Formula	Space group	Method	Remark	Formation energy per atom [eV atom⁻¹]	experiment
orthorhombic TaNbAl6 intermetallic	Amm2	PBEsol	-	-0.38	-
tetragonal GaInPAs	I-4m2	optB88-vdW	-	-0.27	-
tetragonal Th2NiSnN2As2	P-4m2	rSCAN	-	-1.13	-
cubic CsRbV2N4 (cesium rubidium vanadium nitride)	F-43m	r2SCAN	-	-0.99	-
tetragonal Rb2CdGeSe4	I-4	r2SCAN	-	-0.94	-
vysotskite (palladium sulfide)	-	r2SCAN	-	-0.48	formation enthalpy -18 kcal/mol (298 K)
tetragonal LaPd6Bi intermetallic	P4/mmm	PBEsol	-	-0.50	-
trigonal ZrTa5C3Ge3	P3m1	PBEsol	-	0.14	-
monoclinic MnPt2Co3 intermetallic	C2/m	r2SCAN	doubtful	-0.18	-
tetragonal SrVAlS4 (strontium vanadium aluminum sulfide)	P4/nbm	r2SCAN	-	-1.57	-
rhombohedral La2Rh3Hg intermetallic	R-3m	HSE06	-	-0.70	-
monoclinic CoIrPt2Cu2 intermetallic	C2/m	rMS-RPBEl	doubtful: it includes the strain energy of another functional's geometry	-0.05	-
orthorhombic CdZn3S2Se2	Pmm2	r2SCAN+rVV10	doubtful: it includes the strain energy of another functional's geometry	-0.86	-
C4SO7	R3	r2SCAN	doubtful: it includes the strain energy of another functional's geometry	-0.41	-
MnRu2Sb	Fm-3m	SevenNet-0 (machine-learned potential)	-	-0.15	-
monoclinic Hf2SnSe6 (hafnium tin selenide)	C2/m	LDA	doubtful: it includes the strain energy of another functional's geometry	-0.97	-